Calculated properties

HSE06 predicts that an I substitutional on Br in a sheet of C3NH5Br (25% I doping) (remark: doubtful) has an electron affinity χ of 2.61 eV.
rVV10 gives a sheet of GeSbTe in Pnna, No. 52 (2 ML) an electron affinity χ of 4.34 eV.
HSE06 gives the (11-20) surface of InBiSe2 in R3m (6.3 Å film) an electron affinity χ of 3.63 eV.
HSE06 predicts that the Al2InSb3 (100) surface in C2, No. 5 (20.0 Å slab) has an electron affinity χ of 3.80 eV.